First-principles data

| Crystal | Space group | Functional | Calculated band gap [eV] |
|---|---|---|---|
| TaNi2 | Cmmm | r2SCAN+rVV10 | 0.00 |